When Rh3MnCa2 (R-3m, #166) is calculated with r²SCAN, the nearest neighbours (Mn–Rh) is 2.60 Å and the nearest neighbours (Ca–Rh) is 3.02 Å.
When Ag4MgSc5 (P4/mmm, #123) is calculated with r²SCAN, the nearest neighbours (Sc–Ag) is 2.93 Å and the nearest neighbours (Sc–Mg) is 3.12 Å.
We ran r²SCAN on Ti9W4Co (P63/mmc) and found that its nearest neighbours (Ti–Co) is 2.40 Å, its nearest neighbours (W–W) is 2.62 Å and its nearest neighbours (Ti–W) is 2.68 Å.
When Ni3Al5 (C2/c) is calculated with r²SCAN, the nearest neighbours (Ni–Al) is 2.43 Å.
We ran r2SCAN+U+rVV10 on EuNi(OH)2Cl2 (P3m1) and found that its nearest neighbours (O–H) is 0.97 Å, its nearest neighbours (Ni–O) is 2.22 Å, its nearest neighbours (Eu–O) is 2.34 Å, its nearest neighbours (Ni–Cl) is 2.53 Å and its nearest neighbours (H–Cl) is 2.60 Å.
When VAsO2Cl (P2_1/m, #11) is calculated with r2SCAN+U, the nearest neighbours (As–O) is 1.83 Å, the nearest neighbours (V–O) is 2.16 Å and the nearest neighbours (V–Cl) is 2.54 Å.
When Eu3LiO4 (Pnma, #62) is calculated with r²SCAN, the nearest neighbours (Li–O) is 1.85 Å and the nearest neighbours (Eu–O) is 2.35 Å.
When AgCu3Ti8 (P4/mmm, #123) is calculated with r²SCAN, the nearest neighbours (Ti–Cu) is 2.68 Å, the nearest neighbours (Ti–Ti) is 2.79 Å and the nearest neighbours (Ti–Ag) is 2.91 Å.
When IrPd2Pt3 (C2/m) is calculated with r²SCAN, the nearest neighbours (Ir–Pt) is 2.74 Å, the nearest neighbours (Pd–Pd) is 2.74 Å and the nearest neighbours (Pd–Pt) is 2.75 Å.
We ran r²SCAN on NbPt3Ba2O12 (C2, #5) and found that its nearest neighbours (Nb–O) is 1.89 Å, its nearest neighbours (Pt–O) is 1.92 Å and its nearest neighbours (Ba–O) is 2.66 Å.
We ran r²SCAN on ScNi3As2 (C2/m) and found that its nearest neighbours (Ni–As) is 2.24 Å, its nearest neighbours (Sc–As) is 2.83 Å and its nearest neighbours (Sc–Ni) is 2.86 Å.
We ran r2SCAN+rVV10 on Cr(O2)F4 (P-1) and found that its nearest neighbours (O–O) is 1.19 Å and its nearest neighbours (Cr–F) is 1.75 Å.
When RhCr3V4 (P4/mmm, #123) is calculated with r²SCAN, the nearest neighbours (V–Cr) is 2.54 Å and the nearest neighbours (V–Rh) is 2.58 Å.
When CuAuSi (Fmmm) is calculated with r²SCAN, the nearest neighbours (Cu–Cu) is 2.34 Å, the nearest neighbours (Cu–Si) is 2.44 Å and the nearest neighbours (Au–Si) is 2.48 Å.
When NdTmS3 (P21/m) is calculated with r²SCAN, the nearest neighbours (Tm–S) is 2.60 Å and the nearest neighbours (Nd–S) is 2.82 Å.
We ran r2SCAN+rVV10 on CsIn4Br5 (I4/mmm) and found that its nearest neighbours (In–Br) is 3.07 Å and its nearest neighbours (Cs–Br) is 3.36 Å.
We ran r²SCAN on Ba2MgZn3In4 (P-4m2) and found that its nearest neighbours (Zn–In) is 2.73 Å, its nearest neighbours (Mg–In) is 2.86 Å and its nearest neighbours (Ba–Zn) is 3.61 Å.
When Ti8VGa2 (Immm) is calculated with r²SCAN, the nearest neighbours (Ti–V) is 2.44 Å, the nearest neighbours (Ti–Ti) is 2.69 Å and the nearest neighbours (Ti–Ga) is 2.77 Å.
When AgIrMg4 (C2/m, #12) is calculated with r²SCAN, the nearest neighbours (Mg–Ir) is 2.68 Å and the nearest neighbours (Mg–Ag) is 2.82 Å.
We ran r2SCAN+rVV10 on ZrGeCl6 (C2/m, #12) and found that its nearest neighbours (Zr–Cl) is 2.46 Å and its nearest neighbours (Ge–Cl) is 2.63 Å.
When RbNb2PS10 (Pc) is calculated with r²SCAN, the nearest neighbours (P–S) is 1.97 Å, the nearest neighbours (S–S) is 2.02 Å, the nearest neighbours (Nb–S) is 2.47 Å and the nearest neighbours (Rb–S) is 3.45 Å.
We ran r2SCAN+U on Rb2KPuO5 (Immm) and found that its nearest neighbours (Pu–O) is 1.93 Å, its nearest neighbours (Rb–O) is 2.81 Å and its nearest neighbours (K–O) is 3.09 Å.
When ordered Cs0.25Li0.75At (Pm, #6) is calculated with r2SCAN+rVV10, the nearest neighbours (Li–At) is 2.81 Å and the nearest neighbours (Cs–At) is 3.91 Å.
We ran r²SCAN on KN2 (C2/m, #12) and found that its nearest neighbours (N–N) is 1.17 Å and its nearest neighbours (K–N) is 2.73 Å.